DFT results

formula & symmetry & method & atomic volume [Å^3/atom] \\
\hline
monoclinic Bi$_2$Sb$_2$S$_2$TeSe$_3$ & #8 & r²SCAN+D3(BJ) & 28 \\
monoclinic SrPdIn & #12 & r²SCAN+SOC & 26 \\